Formula & System & Functional & Remark & Result \\
\hline
amorphous In-Ga-O with In:Ga = 1:2 & O atom (neighbours Ga at 1.88 Å (which has 4 O), Ga at 1.96 Å (6 O), Ga at 2.12 Å (4 O), In at 2.24 Å (6 O); 2.52 Å from the defect) at an O vacancy holding two H (charge 0; as two H on metals; the missing O was bonded to 3 Ga; nearest metals Ga at 1.9 Å, Ga at 2.3 Å, Ga at 2.4 Å, Ga at 2.9 Å and Ga at 3.0 Å) & HSE06 ΔSCF on r2SCAN geometries & not checked against measurements; a learned potential made the glass & O 1s core-level binding energy shift relative to the O average in the defect-free film -0.10 eV \\
HfO$_{2}$/SiO$_{2}$ gate stack on Si(110) & O atom (bonded to 2 Si at 1.57 to 1.59 Å with an angle of 161°; 2.3 Å from the defect's centre; 0.2 Å into the amorphous HfO2 from the SiO2/HfO2 interface nearest the channel's lower face) at interstitial H (charge -1; 0.3 Å into the amorphous HfO2 from the SiO2/HfO2 interface nearest the channel's lower face) in a stack & HSE06 ΔSCF & atoms' shifts narrowly missed their lab check; one small model of the interface & O 1s core-level shift (CLS) referenced to the same atom in the defect-free cell -0.90 eV \\
zircon-type ZrSiO$_{4}$ & V$_{O}$-F$_{O}$, charge -1, atom: O with 1 Si at 1.60 Å and 2 Zr at 2.04 to 2.70 Å, 4.2 Å from the defect & HSE06 ΔSCF on r2SCAN geometries & such values missed their lab check & change in oxygen 1s binding energy from its perfect-crystal value -0.93 eV \\
pristine Pt(111) & O atom (in CO; bonded to C) of the adsorbed product of the step CoCp(CO)2 → Co(C5H5)(CO)* + CO*, surface coverage 0.94 nm⁻² & RPBE ΔSCF on r2SCAN+rVV10 geometries & not checked against measurements; not fully relaxed in its magnetic state; the product may have lower forms & ΔE$_{B}$(O 1s) + Φ(adsorbate-free surface), relative to gaseous (C5H5)Co(CO)2, O bonded to C -2.31 eV \\
a-In–Ga–Zn–O with cation ratio In:Ga:Zn = 3:1:2 & O atom (neighbours Ga at 1.83 Å (which has 4 O), Zn at 1.90 Å (4 O), In at 2.15 Å (5 O); 3.08 Å from the defect) at interstitial H (charge -1; as H on metal; nearest metals Zn at 1.6 Å, Zn at 1.8 Å, Zn at 3.0 Å, Zn at 3.6 Å and Ga at 3.7 Å) & r2SCAN ΔSCF & not checked against measurements; a learned potential made the glass; usually not the lowest form at this charge; includes a lasting rearrangement of the glass; without the cell's charged background, about 0.2 eV higher per unit of positive charge & O 1s core-level binding energy shift relative to the O average in the defect-free film 0.20 eV \\
a-In–Ga–Zn–O with cation ratio In:Ga:Zn = 4:1:1 & O atom (of a hydroxyl; neighbours Zn at 2.06 Å (which has 4 O), Zn at 2.15 Å (4 O), In at 2.25 Å (6 O); H at 0.973 Å; 0.97 Å from the defect) at interstitial H (charge +1; as a hydroxyl; nearest metals Zn at 2.4 Å, Zn at 2.5 Å, In at 2.6 Å, Ga at 2.6 Å and Ga at 2.8 Å) & HSE06 ΔSCF on r2SCAN geometries & a learned potential made the glass; without the cell's charged background, about 0.2 eV higher per unit of positive charge & O 1s core-level binding energy shift relative to the O average in the defect-free film 2.00 eV \\
clean anatase TiO$_{2}$(101) surface & O atom (in C9H21O3Ti; bonded to C and Ti) of the adsorbed product of the step Ti(OiPr)4 → Ti(OiPr)3* + OiPr*, surface coverage 0.86 nm⁻² & PBEsol ΔSCF on r2SCAN+rVV10 geometries & not checked against measurements; the product may have lower forms & oxygen 1s core-level binding-energy shift relative to O bonded to C and Ti in gaseous Ti(OiPr)4 0.91 eV \\
amorphous In-Zn-O with In:Zn = 1:2 & O atom (neighbours Zn at 1.84 Å (which has 3 O), Zn at 1.89 Å (4 O), In at 2.02 Å (5 O); 3.56 Å from the defect) at an O vacancy (charge 0; the missing O was bonded to 1 In and 3 Zn; nearest metals Zn at 1.7 Å, In at 2.4 Å, Zn at 2.4 Å, Zn at 2.7 Å and Zn at 3.0 Å) & r2SCAN ΔSCF & not checked against measurements; a learned potential made the glass & O 1s core-level binding energy shift relative to the O average in the defect-free film 0.05 eV \\